Computed values

At the r2SCAN level, LiInGeSe4 in I-4 shows a CBM effective mass of 0.23 m₀. At the PBEsol level, Na4K2I5Cl in C2/m (lattice fixed to that of Na4Ag2I5Cl) shows a CBM effective mass of 0.30 m₀. At the r²SCAN+D3(BJ) level, K2Ti4O9 in C2/m (at 16 GPa) (remark: doubtful) shows a CBM effective mass of 2.39 m₀. At the r²SCAN-L level, CaCdPH in P6_3mc (-2% (0001) biaxial strain) shows a CBM effective mass of 0.50 m₀. At the HSE06+D3 level, W2MoSe6 in P-6m2 (+1.5% (0001) biaxial strain) shows a CBM effective mass of 0.61 m₀. At the r2SCAN level, HfSnO4 in P-4m2 shows a CBM effective mass of 0.31 m₀. At the TPSS level, Pb3S2Te in Immm (remark: doubtful) shows a CBM effective mass of 0.15 m₀. At the rVV10 level, C18H4Cl4As4S4 in P-1 (uniaxial [001] strain of +1.5%) shows a CBM effective mass of 2.02 m₀. At the r²SCAN+D3(BJ)-ATM level, Ge2H8NO2P in P2_1/c shows a CBM effective mass of 1.25 m₀. According to r2SCAN, MgCd2HgS4 in I-42m (under uniaxial strain of +1.6% in the [100] direction, other dimensions fixed) has a CBM effective mass of 0.18 m₀. At the AM05 level, Ca2CN2H2 in P-3m1 (on the lattice of Sr2CN2H2) shows a CBM effective mass of 0.82 m₀. According to PBEsol+D3, ZnSiO3 in R32 (-1.5% equibiaxial strain in (0001), other strain components zero) has a CBM effective mass of 0.33 m₀.